{"formula": "Rb2YScSe2S2", "sg": "P2/m, #10", "xc": "SCAN", "remark": "doubtful: it includes the strain energy of another functional's geometry", "energy relative to the composition-weighted average of Rb2YScSe4 and Rb2YScS4 in their P2/m forms [meV/atom]": 5.164}